Simulation summary

Neutral antisite calcium on the antimony sublattice in CaSb (P6<sub>3</sub>/mmc) (32-atom host supercell) was studied in DFT-r2SCAN, where its avg. 1NN radial relaxation around the defect (+ outward, − inward) equals 0.240 Å and its largest displacement of a host atom equals 0.418 Å.

The (001) surface of Ba3SiO (Pnma) (7.4 Å film) was studied in HISS, where its ionisation energy equals 1.81 eV.

Within DFT-PBEsol, a neutral missing germanium atom in zinc germanate (Zn<sub>2</sub>GeO<sub>4</sub>) (R-3) (42-atom host supercell) is found to have a total spin moment per cell of 2 Bohr magnetons and a maximum spin magnetic moment on a single atom of 0.671 Bohr magnetons.

Mo<sub>3</sub>Re<sub>2</sub>S<sub>7</sub>Te<sub>3</sub> (Cm) was studied in SOGGA, where its theoretical bandgap energy equals 0.00 eV.